RbAlTi3O8 (Amm2) by r2SCAN -> calculated least direct gap 3.50 eV